Calculated properties

At the r2SCAN level, CaIrO3-type iron sesquioxide ((001) plane strained biaxially by -1.6%) shows a longest Fe–X distance (X = first-shell neighbor) of 2.644 Å and a lattice strain perpendicular to the (001) planes of 2.329 %.
At the HSE06 level, FeSi2 (Cmce) (-3% biaxial strain in the (010) plane) shows a longest Fe–X distance (X = first-shell neighbor) of 2.402 Å and a lattice strain perpendicular to the (010) planes of 1.631 %.